Calculated properties

compound	symmetry	system	method	remark	result
cubic BaFeO3	Pm-3m	-	DFT (r2SCAN)	-	E_f -2.20 eV atom⁻¹
orthorhombic Fe3B	Pnma	(120) surface	DFT (r2SCAN)	-	surface energy per unit area 2.85 J/m2
tetragonal CuGaMg2Se4	I-4	-	DFT (r2SCAN)	-	ρ 4.32 g/cm3; E_compound − E_competing phases 26 meV/atom; E_coh 3.53 eV atom⁻¹
monoclinic MgMoNaO6Sc	P2_1	-	hybrid DFT (HSE06)	-	calculated E_g 4.16 eV
rhombohedral SSc4Se3	R-3m	-	DFT (r2SCAN)	-	ρ 4.73 g/cm3; E_compound − E_competing phases 41 meV/atom; E_coh 5.21 eV atom⁻¹; density of states at the Fermi level 0.55 per eV per atom
tetragonal Cd3Mg2S4Te	I-4m2	-	HISS	-	calculated HISS band gap 2.07 eV; calculated smallest vertical gap relative to the band gap E_g, both from HISS 0.16 eV
rhombohedral Al2S6Zn3	R3	-	r2SCAN+rVV10	-	ρ 3.28 g/cm3; E_compound − E_competing phases 38 meV/atom; E_coh 3.91 eV atom⁻¹
CaBi4S7	C2/m	(10-2) surface	r2SCAN+rVV10	perhaps lowered by a distortion	surface energy per unit area 0.46 J/m2
monoclinic CuNbO3	C2/m	(11-1) surface	DFT (r2SCAN)	-	surface energy per unit area 0.72 J/m2
monoclinic titanium dioxide (TiO2)	P2_1/m	-	DFT (r2SCAN)	-	largest eigenvalue of κ_lat (r2SCAN, phonon BTE, T = 300 K) 10.20 W/(m K)
orthorhombic AcHf2N3	Immm	(105) surface	DFT (r2SCAN)	-	workfunction 2.46 eV
cubic Bi2Ca3Ge3O12	Ia-3d	temperature: 300	DFT-PBEsol	-	lattice thermal conductivity κ_l parallel to c at room temperature from Boltzmann transport calculations with the PBEsol functional 1.45 W/(m K)